r2SCAN meta-GGA run on AlSb (aluminum antimonide) [F-43m], S on Sb's site at the Sb core of the 30° Shockley partial, Burgers vector 1/6⟨112⟩, line along ⟨110⟩, glide plane (111), core structure: glide set, with its core atoms paired along the line, one defect per 17.5 Å of line finished: nearest-neighbour distance of S in the bulk, charge state +1 = 2.53 Å, Löwdin charge of S in the bulk, charge state +1 = -0.25 e
r2SCAN meta-GGA run on SiC [P63mc], S on C's site at the C core of the Frank partial of vacancy type, polytype 4H, Burgers vector b = 1/4[0001], line sense ⟨11-20⟩, fault lying in (0001), best core structure located, defects 12.3 Å apart along the core finished: nearest-neighbour distance of S in the bulk, charge state +2 = 2.18 Å, Löwdin charge of S in the bulk, charge state +2 = 0.00 e